Simulation summary

HfZrO4 (HZO) (Pc, monoclinic), complex of a Ga-for-Hf substitution and a La-for-Hf substitution, polar orthorhombic phase, Hf and Zr in alternate (001) planes, charge -1, spin 1/2, about C1 symmetry, nucleus: Hf with 7 O at 2.07 to 2.19 Å, 2.13 Å from the atom with the most spin by DFT-HSE06 (remark: this charge is never the stable one) → atomic spin population (Voronoi partitioning) -0.008 electrons, l = 1 component of the spin population in the atom's PAW sphere -0.001 electrons, atomic d spin population ρd (PAW sphere) -0.007 electrons
rutile tin dioxide (P42/mnm, tetragonal), C-for-O substitution, charge +3, spin 1/2, about C1 symmetry, nucleus: Sn with 5 O at 2.00 to 2.04 Å, 2.81 Å from the atom with the most spin by DD-PBE0 on HSE06 geometries (remark: this charge is never the stable one; a lower, rearranged state exists; the isotropic part lacks core polarization) → isotropic ¹¹⁹Sn hyperfine coupling constant A_iso -336 MHz, anisotropic ¹¹⁹Sn hyperfine coupling constant b (A∥ = a + 2b) -36.7 MHz
2D SnSiSSe sheet with the SnS prototype structure, Si and Se on the upper face and Sn and S on the lower face, in a form with no polar shift, on its own relaxed lattice by DFT-r2SCAN (remark: not checked against measurements; the gap closes away from the polar form, so it's sensitive to the k-mesh) → relative energy (polar phase set to zero) 216.92 meV per 4-atom cell
bare (0001)-oriented β-Si3N4 surface, C atom (in CH3; bonded to 3 H, and to Si of the surface) of reacted SiHMe3 (split into C2H7Si (on N and Si) and CH3 (on Si)), coverage 0.67 per nm² by r²SCAN+rVV10 (remark: the surface is metastable, as it has a lower form; other products may be lower) → smallest bonded C–H distance 1.08 Å, longest C–H bond length 1.09 Å, distance from adsorbate C to the bonded surface Si atom 1.84 Å, height z (z = 0 at the top heavy atom of the adsorbate-free surface) 1.4 Å
α-quartz silica (P3221, trigonal), Tc-for-Si substitution, charge 0, spin 1/2, about C2 symmetry, nucleus: O with 2 Si at 1.62 Å, 3.5 Å from the atom with the most spin, mean of 2 alike by DFT-HSE06 (remark: the ground state is unsure) → ¹⁷O HFC principal value Aii (lowest in magnitude) -0.22 MHz, ¹⁷O principal hyperfine coupling constant (middle by magnitude) -0.32 MHz, oxygen-17 hyperfine interaction tensor eigenvalue farthest from zero -1.17 MHz, core spin-polarisation contribution to A_iso(¹⁷O) 0.09 MHz
rutile (titanium dioxide), Mn-for-Ti substitution, charge +1, spin 2, about C1 symmetry, nucleus: O with 3 Ti at 1.94 to 1.99 Å, 4.13 Å from the atom with the most spin, mean of 4 alike by DD-PBE0 on HSE06 geometries (remark: a lower, rearranged state exists) → ¹⁷O hyperfine coupling (Axx + Ayy + Azz)/3 -1.01 MHz, ¹⁷O anisotropic HFCC A_aniso (A∥ = A_iso + 2A_aniso) -1.29 MHz, ¹⁷O quadrupole coupling constant 1.47 MHz, atomic spin population (Voronoi partitioning) 0.027 electrons
slab model of the monoclinic HfO2 (-111) surface (P21/c, free-standing, 5 cation layers), with 6 H2O taken up on each face per 44 Å² cell by r²SCAN+rVV10 (remark: not checked against measurements) → bulk-referenced out-of-plane strain between cation planes 1 and 2 (labeled from the surface, two-face average) 0.0 %, bulk-referenced out-of-plane strain between cation planes 2 and 3 (labeled from the surface, two-face average) 0.2 %
antipolar orthorhombic (Pbca) ZrO2 with Sr on 3.12% of the cation sites and Mo on 3.12% of the cation sites, stress-free, one quasi-random Zr30SrMoO64 cell by DFT (LDA) (remark: not checked against measurements) → pseudocubic short-axis length 4.997 Å, intermediate axis length of the pseudocubic unit cell 5.042 Å, largest pseudocubic lattice parameter 5.216 Å
the reaction HCl* → Cl* + H* on Ru(0001) precovered with 6.9 Cl per nm², 1.02 nm² cell by rev-vdW-DF2 (remark: this method missed its lab check on clean surfaces' barriers; the saddle is mainly another motion than the bond's breaking) → ETS − E(separately adsorbed products) 0.99 eV
cubic OsAl (Pm-3m, cubic), free-standing [100] nanowire (d = 1.47 nm), 38 atoms per repeat, as Al19Os19 by DFT-r2SCAN (remark: magnetic here, unlike the bulk, perhaps spuriously; functionals differ widely on its moments) → electronic density of states at the Fermi energy, N(EF) 0.687 states/(eV atom)
monoclinic zirconia, Mn-for-Zr substitution, charge +2, spin 1/2, about C1 symmetry, nucleus: Zr with 7 O at 2.03 to 2.33 Å, 3.94 Å from the atom with the most spin by DFT-HSE06 (remark: hardly checked against measurements for such a metal; the ground state is unsure; may be spin-contaminated; the isotropic part is numerically unsure by about 3 MHz; the isotropic part lacks core polarization) → A(⁹¹Zr) principal value (smallest in magnitude) -17.0 MHz, intermediate-magnitude principal value of the ⁹¹Zr hyperfine tensor -18.9 MHz, largest-magnitude principal value of the ⁹¹Zr hyperfine tensor -21.1 MHz
WBr5·CH3CH(CH3)OH adduct preceding gas-phase protolysis to W(CH3CH(CH3)O)Br4 and HBr, doublet by ωB97X-D3(BJ) → relative entropy at 298 K and 1 bar (vs. separated reactants) -178.1 J/(mol K), sum of Hirshfeld charges on the atoms of the first reactant -0.23 e, spin density summed over the first reactant's atoms 1.00
cubic Si (silicon) (Fd-3m, cubic), Si-site Cu impurity at the Frank partial bounding an extrinsic stacking fault, Burgers vector 1/3⟨111⟩, line along ⟨110⟩, fault plane (111), core structure: 5/7 ring, with every atom fourfold, one defect per 15.4 Å of line by DFT-r2SCAN → shortest interatomic distance from Cu in the bulk crystal (charge state -1) 2.28 Å, Löwdin charge of Cu in the bulk, charge state -1 0.78 e
monoclinic P21/c ZrO2 co-doped with Ga (9.38%) and V (9.38%) on the cation sublattice, stress-free, one quasi-random Zr26Ga3V3O64 cell by DFT-r2SCAN (remark: not checked against measurements; the polar phase is strongly distorted) → relative energy (polar Pca2_1 phase = 0) -41.0 meV per formula unit
carbon migration along a Σ5 [001](210) symmetric tilt grain boundary of bcc-W by DFT-PBEsol (remark: the same calculation in r2SCAN missed its lab check) → energy barrier for interstitial carbon migration parallel to [1-20] 2.04 eV
amorphous InGaZnO4 surface model (OH coverage = 6.9 nm⁻²), band of the bend of OH bonded to Ga (the higher in wavenumber of 2 such; one mode per cell) at the reacting site before the step O-H* + HfCl4 → O-HfCl3* + HCl, 1.2 nm² cell by DFT-PBEsol (remark: not checked against measurements; one small patch, and a learned potential made the glass; rough, from few k-points) → in-plane IR intensity per cell (x + y) 94 km/mol
CH3N(CH2)CH3* → CH3N(CH2)CH2* + H*, Al/Cu-terminated η2-CuAl(001), axes b < c < a by harmonic transition-state theory on optB88-vdW//rev-vdW-DF2 (remark: the same calculation in rev-vdW-DF2 missed its lab check on barriers) → log10 kf(200 °C) in s⁻¹ -1.3, log10 kf(300 °C) in s⁻¹ 1.1, log10 kf(400 °C) in s⁻¹ 2.9, log10 kb (s⁻¹ per site, unit coverages) at 300 °C -0.7
3C-silicon carbide (F-43m, cubic), complex of a B-for-C substitution and a B-for-C substitution, 3C polytype, charge -1, spin 1/2, about C2v symmetry, nucleus: C with 4 Si at 1.87 to 1.90 Å, 3.11 Å from the atom with the most spin, mean of 4 alike by r²SCAN on HSE06 geometries (remark: in a test radical the isotropic part was over 25% off the all-electron value) → ¹³C Fermi contact term a 2.15 MHz, dipolar ¹³C hyperfine coupling constant T (A∥ = a_iso + 2T) 1.15 MHz
polar orthorhombic (Pca21) Hf0.5Zr0.5O2 with Pr on 6.25% of the cation sites and compensating vacancies on 1.56% of the O sites, stress-free, one quasi-random Hf15Zr15Pr2O63 cell, single domain, axis 1 the long one and 3 along the polarization as counted from fluorite by r²SCAN+rVV10 → frozen-ion piezoelectric constant e33 0.60 C m⁻², e33^int -2.19 C m⁻², C33 (clamped-ion) 423 GPa
gaseous SbH2(NiPr2), name: (diisopropylamido)dihydridoantimony by binary-encounter-Bethe (BEB) theory on Hartree-Fock orbitals with an ωB97M-V threshold (remark: this method missed its lab check) → maximum total electron ionization cross section σ_max 23.4 Å²
P42/nmc-phase Hf0.5Zr0.5O2 whose cation sites are 6.25% Sc and whose anion sites are 3.12% H, stress-free, one quasi-random Hf15Zr15Sc2O62H2 cell by DFT-HSE06 (remark: the same calculation in r2SCAN+rVV10 missed its lab check) → εr^S (static, mean) 55.9, lowest principal clamped static permittivity ε^S 18.4, middle principal static relative permittivity at fixed strain 72.8, largest principal static εr at constant strain 76.3
amorphous InGaZnO_x (In/Ga/Zn molar ratio 5/1/3), O atom (of a hydroxyl; neighbours Zn at 2.10 Å (which has 5 O), In at 2.16 Å (6 O), In at 2.23 Å (5 O); H at 0.977 Å; 0.98 Å from the defect) at interstitial H (charge +1; as a hydroxyl; nearest metals Zn at 2.4 Å, Zn at 2.5 Å, Zn at 2.5 Å, In at 2.6 Å and In at 2.7 Å) by DFT-r2SCAN (remark: such values missed their lab check; a learned potential made the glass; the structure isn't a minimum in HSE06; includes a lasting rearrangement of the glass) → ¹⁷O quadrupolar coupling constant C_Q -6.02 MHz, EFG tensor asymmetry 0.29
CF3C(O)2CC(CF3)O_ads on iridium (100) by rev-vdW-DF2 → closest O(ads)–Ir(surf) contact 2.02 Å, closest C(ads)–Ir(surf) contact 2.05 Å, d_max(O-C) within the adsorbate 1.53 Å, length of the longest C-C bond within the adsorbed species 1.56 Å, d_max(C-F) within the adsorbate 1.35 Å
Hf2Si2O5N2 glass, one H2 molecule, at one cell's lowest site, centred 2.59 Å from the nearest atom of the undisturbed glass, closest contact H to Hf 2.58 Å by rev-vdW-DF2 on r²SCAN+rVV10 geometries (remark: not checked against measurements; a learned potential made the glass) → gas insertion energy E_ins (w.r.t. the free gas, negative for binding) -0.25 eV